Computed values

We ran r2SCAN+rVV10 on a shorted metal-ferroelectric-metal structure of Pca2_1 HfO$_{2}$(001) with Mo(110) as top and bottom electrodes (8 cation planes thick, bcc Mo strained to fit the film, abrupt single-domain model, polarization counted from cubic fluorite, with 1 O removed for each outermost cation at its top interface, polarized away from the top interface, at the interface that the polarization points away from) (remark: not checked against measurements) and found that its area-normalised count of contacts from film hafnium to electrode molybdenum is 28.0 per nm², its shortest Hf(film)–Mo(electrode) distance is 2.73 Å and its mean interfacial bond length between film Hf and electrode Mo is 3.26 Å.